First-principles data

SiO2(0001) (α-quartz, 9.7 geminal silanols/nm²), surface O atom (bonded to Si, and to Hf of the adsorbate; accepting an H bond from O; 0.4 Å above the adsorbate-free surface's top heavy atom) beside reacted HfCp(NMe2)3 (turned into C11H25HfN3 (with H2 from the slab, on O)), coverage 0.70 per nm² by HSE06 ΔSCF on r²SCAN+rVV10 geometries (remark: its lab check passed, but had no case like this; other products may be lower) => O 1s binding energy (referenced to the vacuum level of the adsorbate-free surface, calibrated to one measured line) 536.50 eV, O 1s core-level shift with respect to the substrate line -1.49 eV